Simulation summary

formula; case; method; remark; result
bare GaN(10-10) surface; "surface Ga atom (bonded to 3 N, and to Cl of the adsorbate; 0.2 Å below the adsorbate-free surface's top heavy atom; one of 3 alike) beside reacted Si2Cl6 (split into Cl4Si2 (on Ga and N) and 2 × Cl (on Ga)), 1.01 nm⁻² coverage"; r2SCAN ΔSCF on r2SCAN+rVV10 geometries; "its lab check passed, but had no case like this; other products may be lower"; "binding energy offset of the gallium 2p3/2 photoemission peak from the substrate's own peak 0.46 eV; Ga 2p3/2 core-level shift excluding final-state screening, relative to the same line of the substrate 0.42 eV; final-state contribution to the Ga 2p3/2 core-level shift relative to the substrate peak 0.04 eV"
bare GaAs(110) surface; "surface Ga atom (bonded to 3 As, and to O of the adsorbate; 0.5 Å below the adsorbate-free surface's top heavy atom) beside intact adsorbed HCOOH, 0.74 nm⁻² coverage"; HSE06 ΔSCF on r2SCAN+rVV10 geometries; its lab check passed, but had no case like this; binding energy offset of the gallium 2p3/2 photoemission peak from the substrate's own peak 0.22 eV
clean β-Ga2O3(010) surface; "surface Ga atom (bonded to 5 O; 1.7 Å below the adsorbate-free surface's top heavy atom) beside intact adsorbed hexafluoroacetylacetone (enol), 0.73 nm⁻² coverage"; PBEsol ΔSCF on r2SCAN+rVV10 geometries; "its lab check passed, but had no case like this; the surface is metastable, as it has a lower form; at best metastable, as a reacted form is lower; a bond of the surface opens"; binding energy offset of the gallium 2p3/2 photoemission peak from the substrate's own peak 0.02 eV